Computed values

Within optB88-vdW//rev-vdW-DF2, Mo(C6H6)(CO)* → Mo(C6H6)* + CO* on Mo(110) (remark: the same calculation in rev-vdW-DF2 missed its lab check; close to its periodic image, so may depend on the cell's size; an earlier saddle may be higher) is found to have an activation energy from the adsorbed reactant of 0.61 eV.